Computed values

the Ni6 Sn1 Te2(100) surface (I4mm) (d_slab = 7.5 Å) was studied in mBEEF, where its workfunction equals 4.66 eV.
The (101) surface of Mg4Pt5Cu (P4/mmm) (11.6 Å film) was studied in HSE06, where its workfunction equals 3.80 eV.
the Cd1 Hg1 S2(10-10) surface (R-3m) (d_slab = 4.7 Å) was studied in HSE06, where its workfunction equals 5.27 eV.
Within rev-vdW-DF2, the C5 Hf4 Ti1(100) surface (I4/m) (d_slab = 7.2 Å) is found to have a workfunction of 3.89 eV.